Computed values

- monoclinic HfO2 [P21/c], Se on O's site, on the 4e site with 3 Hf + 1 O neighbours at a mean 2.19 Å: DD-RSH-CAM d_min(Se–O), q = +6 1.70 Å, Δr(Se) from the lattice site, q = +6 1.83 Å, d_min(Se–O), q = +4 1.76 Å, Δr(Se) from the lattice site, q = +4 1.84 Å, d_min(Se–O), q = +2 1.98 Å, Δr(Se) from the lattice site, q = +2 1.46 Å
- low quartz (SiO2), Se atom occupying an O lattice site (SeO): r²SCAN d_min(Se–O), q = +2 1.94 Å, Δr(Se) from the lattice site, q = +2 1.09 Å, d_min(Se–Si), q = +1 2.28 Å, Δr(Se) from the lattice site, q = +1 0.75 Å, d_min(Se–Si), q = 0 2.17 Å, Δr(Se) from the lattice site, q = 0 0.71 Å